First-principles data

formula & symmetry & case & theory & result \\
\hline
SrIn₂Si₂ & I4/mmm & - & DFT (r2SCAN) & density of states within about 0.2 eV of the Fermi energy 0.384 states/eV per atom \\
ordered NaReAs₀.₅P₀.₅ & P4mm & - & PW91 & density of states within about 0.2 eV of the Fermi energy 0.509 states/eV per atom \\
Ti₃MoSi₄ & Pmmm & (010) in-plane biaxial strain of -2.25% & DFT (LDA) & density of states within about 0.2 eV of the Fermi energy 0.575 states/eV per atom; avg. in-plane stress (+ = tension) -7.730 GPa \\
Zr₂CSi & Pmmn & at 3 gigapascals & LAK & density of states within about 0.2 eV of the Fermi energy 0.206 states/eV per atom \\
ordered TiTaSi₁.₅Ge₀.₅ & Pmm2 & (001) in-plane biaxial strain of +2.4% & DFT (PBEsol) & density of states within about 0.2 eV of the Fermi energy 0.527 states/eV per atom; energy relative to the unstrained structure 16.58 meV/atom; avg. in-plane stress (+ = tension) 6.850 GPa \\
SrRh₂P₂ & I4/mmm & - & DFT (PBE) & density of states within about 0.2 eV of the Fermi energy 0.650 states/eV per atom; directionally averaged bare plasma frequency 4.209 eV; Drude ħω_p (ab-plane component) 4.293 eV; ħω_p,c 4.036 eV; ρ0λ averaged over transport directions 13.81 10⁻¹⁶ Ω m²; ρλ figure of merit for basal-plane transport 12.79 10⁻¹⁶ Ω m² \\
Mn₃CuAs₂ & P4mm & uniaxial strain ∥ [110]: +3.6%, transverse dimensions constant & DFT (LDA) & density of states within about 0.2 eV of the Fermi energy 0.692 states/eV per atom; spin polarisation near the Fermi level -18.06 %; maximum atom-resolved spin moment 3.546 μ_B \\
MnZnTe₂ & R3m & constrained to the CoZnTe₂ lattice & DFT (LDA) & density of states within about 0.2 eV of the Fermi energy 0.582 states/eV per atom; avg. Fermi velocity vF 2.579 10⁵ m/s; spin polarisation near the Fermi level -52.94 %; maximum atom-resolved spin moment 4.058 μ_B \\